Computed values

* Pb$_7$CdTe$_8$ [R3m]: PBEsol E$_f$ -0.16 eV atom⁻¹